When cubic NiAl(110) grown on orthorhombic Au2O3(110) is calculated with r²SCAN+rVV10 (remark: this method failed a lab check: work of separation), the ideal work of separation is 5.16 J/m^2. We ran r²SCAN+rVV10 on tetragonal AlGaAs2(112) [zincblende (110)] grown on orthorhombic KO(110) and found that its ideal work of separation is 0.60 J/m^2, its minimum atom–atom distance between film and substrate is 1.79 Å and its interface dipole potential step ΔV is 1.92 eV. When tetragonal ZnSnP2(110) grown on cubic ZnS(110) is calculated with r²SCAN+rVV10, the work of separation W_sep is 1.53 J/m^2, the d_min across the interface is 2.30 Å and the interfacial dipole shift is -0.06 eV. We ran r²SCAN+rVV10 on cubic Rb2O(111) grown on orthorhombic perovskite BaTiO3(100) and found that its ideal work of separation is 1.66 J/m^2, its minimum atom–atom distance between film and substrate is 1.72 Å and its interface dipole potential step ΔV is -3.14 eV. When two-layer YOCl is calculated with r²SCAN+rVV10, the W_sep is 0.205 J/m^2, the ks is 10.1 GPa/nm and the interlayer gap d_gap (nucleus to nucleus) is 3.002 Å. We ran r²SCAN+rVV10 on W(110) on In2O3(01−12) (corundum structure) (remark: the interface didn't stay intact; this method failed a lab check: a work of adhesion's change between two substrates) and found that its ideal work of separation is 2.93 J/m^2, its min(W_sep, 2γ_metal) is 2.93 J/m^2 and its wetting angle θ is 105 °. We ran r²SCAN+rVV10 on Pm-3n Mo3Si(100) on P42/mnm Bi2MgO6(100) (remark: this method failed a lab check: work of separation) and found that its ideal work of separation is 4.99 J/m^2. We ran r²SCAN+rVV10 on cubic TiRu(111) grown on tetragonal CuAl2(110) and found that its ideal work of separation is 4.75 J/m^2, its minimum atom–atom distance between film and substrate is 2.34 Å and its V_CPD is -0.22 eV. We ran r²SCAN+rVV10 on orthorhombic Ti9Se2(010) grown on rhombohedral KPrTe2(10-14) (remark: this method failed a lab check: work of separation) and found that its ideal work of separation is 0.98 J/m^2. We ran r²SCAN+rVV10 on monoclinic ScAl3N4(010) [wurtzite (11-20)] grown on monoclinic BiO2(100) and found that its ideal work of separation is 1.92 J/m^2, its minimum atom–atom distance between film and substrate is 1.74 Å and its interface dipole potential step ΔV is 0.14 eV. When I41/a CaZnF4(112) on Pnma YF3(101) is calculated with r²SCAN+rVV10, the ideal work of separation is 1.09 J/m^2, the minimum atom–atom distance between film and substrate is 2.07 Å and the interface dipole potential step ΔV is 0.30 eV. When the Ga(010)/V-terminated VB2(0001) interface is calculated with r²SCAN+rVV10, the ideal work of separation is 3.99 J/m^2, the wetting angle θ is 0 ° and the interfacial spacing d is 2.01 Å. When cubic PdCu3(110) grown on cubic CdS(110) is calculated with r²SCAN+rVV10 (remark: this method failed a lab check: work of separation), the ideal work of separation is 1.53 J/m^2. We ran r²SCAN+rVV10 on the Pt(111)/tetragonal zirconia-structured ZrO2(001) interface (remark: this method failed a lab check: a work of adhesion's change between two substrates) and found that its ideal work of separation is 1.11 J/m^2, its min(W_sep, 2γ_metal) is 1.11 J/m^2 and its wetting angle θ is 118 °. We ran r²SCAN+rVV10 on rhombohedral InBO3(10-14) grown on rhombohedral IrF3(10-14) and found that its ideal work of separation is 2.96 J/m^2, its minimum atom–atom distance between film and substrate is 2.05 Å and its interface dipole potential step ΔV is -2.21 eV. We ran r²SCAN+rVV10 on orthorhombic TiGe2(111) grown on rutile-type RuO2(110) and found that its ideal work of separation is 2.20 J/m^2, its minimum atom–atom distance between film and substrate is 1.82 Å and its V_CPD is -1.05 eV. When P-4m2 HgCdTe2(001) [zincblende (100)] on P3121 Te(10-10) is calculated with r²SCAN+rVV10, the ideal work of separation is 0.28 J/m^2, the minimum atom–atom distance between film and substrate is 3.41 Å and the interface dipole potential step ΔV is 0.14 eV. We ran r²SCAN+rVV10 on hexagonal Nb5N6(10-12) grown on rhombohedral AlF3(01-12) (remark: this method failed a lab check: work of separation) and found that its ideal work of separation is 0.98 J/m^2. We ran r²SCAN+rVV10 on P-3m1 CaMg2As2(0001) on I41/a CaMoO4(001) and found that its ideal work of separation is 0.77 J/m^2, its minimum atom–atom distance between film and substrate is 2.01 Å and its interface dipole potential step ΔV is -0.09 eV. When t-ZrO2(001) grown on cubic TiNiSn(100) is calculated with r²SCAN+rVV10, the ideal work of separation is 1.68 J/m^2, the minimum atom–atom distance between film and substrate is 1.88 Å and the interface dipole potential step ΔV is -0.21 eV. When hexagonal CdSe(10-10) grown on orthorhombic FeP2(010) is calculated with r²SCAN+rVV10, the ideal work of separation is 0.60 J/m^2, the minimum atom–atom distance between film and substrate is 2.33 Å and the interface dipole potential step ΔV is -0.57 eV. We ran r²SCAN+rVV10 on orthorhombic Cu2SnTe3(101) grown on trigonal Ho2O2Se(0001) (remark: this method failed a lab check: work of separation) and found that its ideal work of separation is 0.47 J/m^2. When Pnma Sr2Sn(100) on R-3m Sr3P2O8(01-15) is calculated with r²SCAN+rVV10, the ideal work of separation is 0.92 J/m^2, the minimum atom–atom distance between film and substrate is 2.44 Å and the interface dipole potential step ΔV is -0.37 eV. We ran r²SCAN+rVV10 on α-NaFeO2-type KBiS2(10-14) grown on tetragonal AlInP2(100) [zincblende (110)] and found that its ideal work of separation is 0.84 J/m^2, its minimum atom–atom distance between film and substrate is 2.31 Å and its interface dipole potential step ΔV is -1.76 eV.